Computed values

formula; space group; case; theory; magnetization M [Bohr magnetons per atom]
VH2; Fm-3m; on the lattice of NbH2; GGA-PBE; 0.52